NiAl (P3m1, #156) was studied in LDA (remark: doubtful: it includes the strain energy of another functional's geometry), where its ΔHf equals -0.28 eV atom⁻¹. As measured, NiAl (B2, Pm-3m) has a formation enthalpy of -120 kJ/mol.

Within PET-OMat-S (machine-learned potential), Zr2AgAl3 (R-3m, #166) is found to have a ΔHf of -0.46 eV atom⁻¹.